Simulation summary

| formula | symmetry | case | method | remark | result | experimental value |
|---|---|---|---|---|---|---|
| RuIn3 | - | (100) film, about 7 Å thick | HSE06 | doubtful: this k-mesh is coarse for a metal | work function φ 3.98 eV | - |
| FeRuP2 | C2 | - | PBEsol+DMFT | - | maximum dynamically screened moment of a d shell in the paramagnetic state 0.310 μ_B; maximum equal-time d-shell moment 1.733 μ_B; quasiparticle mass renormalization 1.389 | - |
| trigonal O6 Ta1 Ti2 | #162 | - | SevenNet-0 (machine-learned potential) | - | incompressibility 225 GPa | - |
| orthorhombic O2 Pb1 | #62 | point defect Zr_Pb, 1 in 8 | WC | doubtful: the average over energy may be far from the value at the Fermi level itself, and can even change the other way | average DOS within approximately ±0.4 eV of the Fermi level 0.438 states/eV per atom | - |
| cubic Fe2 Ge1 Mn1 | #216 | (110) slab, 4.0 Å film | LDA | - | average DOS within approximately ±0.2 eV of the Fermi level 0.885 states/eV per atom; spin polarization ratio near the Fermi energy -20.05 %; largest single-site spin moment (m_max) 2.896 μ_B | - |
| Ba3La4O9 | R3 | - | r2SCAN | doubtful | mh* (harmonic average over directions) 2.258 m_0 | - |
| Ti4AlC2S | P-6m2 | - | HSE06 | doubtful: it includes the strain energy of another functional's geometry | ΔHf -1.14 eV per atom | - |
| orthorhombic O1 Sc4 | #64 | (110) slab, 8.4 Å film | EV93 | - | average DOS within approximately ±0.2 eV of the Fermi level 1.543 states/eV per atom | - |
| trigonal La1 Pd1 Sn1 | #157 | point defect V_Pd^0 (next to 3 La and 6 Sn), 27-atom cell | r²SCAN+SOC | - | average DOS within approximately ±0.4 eV of the Fermi level 0.439 states/eV per atom | - |
| monoclinic Cl3 Co1 | #12 | sheet, 2 layers | HISS | - | calculated direct band gap 4.107 eV; mh* (harmonic average over directions) 1.031 m_0 | - |
| orthorhombic Co3 Mn2 Si1 | #65 | - | r2SCAN | - | average DOS within approximately ±0.4 eV of the Fermi level 0.573 states/eV per atom; spin polarization ratio near the Fermi energy 43.98 %; largest single-site spin moment (m_max) 3.379 μ_B | - |
| Zr2NbSb | P4/mmm | - | PBEsol | - | average volume per atom 20.4 Å3/atom | - |
| tetragonal Ge1 In2 Mg1 N4 | #121 | point defect Cu_Mg, 1 in 5 | PBEsol | - | M_tot per cell 1 μ_B; largest single-site spin moment (m_max) 0.444 μ_B | - |
| trigonal Hf1 S2 Sn1 Te2 | #164 | point defect H_i^0, 24-atom cell, from the pure elements | r²SCAN+D3(BJ) | - | E_f 0.76 eV | - |
| tetragonal Pd4 S1 | #114 | - | LDA | doubtful: it includes the strain energy of another functional's geometry | ΔHf -0.28 eV per atom | formation enthalpy -16.5 kcal/mol, or -0.143 eV/atom (298 K) |
| orthorhombic Ca2 O7 Ru2 | #74 | - | PBEsol+DMFT | - | maximum dynamically screened moment of a d shell in the paramagnetic state 2.298 μ_B; maximum equal-time d-shell moment 2.634 μ_B | - |
| orthorhombic Al2 Pt1 Rh1 | #65 | - | HSE06 | - | average DOS within approximately ±0.4 eV of the Fermi level 0.219 states/eV per atom | - |
| cubic Ga1 Mg1 Sc1 | #216 | (110) slab, 9.0 Å film | r2SCAN | - | mean NN distance 2.747 Å; slab thickness between the outermost nuclei 6.884 Å; minimum distance between any two atoms 2.720 Å | - |
| orthorhombic Ag1 As1 Na2 S4 | #31 | - | M08-HX | doubtful | extinction coefficient κ (λ = 589 nm) 0.000 | - |
| trigonal P1 Rh1 Ti1 | #157 | point defect As_P (next to 6 Rh and 3 Ti), 1 in 9 | r²SCAN+D3(BJ)-ATM | - | average DOS within approximately ±0.4 eV of the Fermi level 0.600 states/eV per atom | - |
| Ba5SrMg4 | P4/mmm | - | r²SCAN+D3(BJ) | - | average DOS within approximately ±0.4 eV of the Fermi level 0.999 states/eV per atom | - |
| TmPtSb | F-43m | - | HSE06 | - | net spin moment 0.63 Bohr magnetons per atom | - |
| trigonal Ag2 Ba1 Sr1 Zn2 | #164 | - | optB88-vdW | - | average DOS within approximately ±0.4 eV of the Fermi level 0.669 states/eV per atom | - |
| thortveitite-type Sc2Ge2O7 | C2/m | As substituting for Ge, 1 in 8 | r²SCAN+D3(BJ)-ATM | - | energy of substitution 3.20 eV | - |